{"formula": "NbBS", "sg": "P-3m1", "xc": "r2SCAN+rVV10", "wavelength (dip in reflectance) [nm]": 740, "reflectance (dip in reflectance) [%]": 37}
{"formula": "AgS2O6F2", "sg": "P-1", "xc": "r2SCAN+rVV10", "gap slope with pressure [meV/GPa]": -16.9, "calculated gap slope with log volume [eV]": 0.32, "calculated least direct gap slope with log volume [eV]": 0.17, "log moment slope with log volume": -0.08, "hydrostatic bulk modulus [GPa]": 19.1}
{"formula": "CaZn8", "sg": "I4/mmm", "xc": "r²SCAN", "formation energy [eV per atom]": -0.03}
{"formula": "K8H3Br4Cl", "sg": "R-3m", "xc": "r2SCAN+rVV10", "mean electron effective mass [electron masses]": 0.60}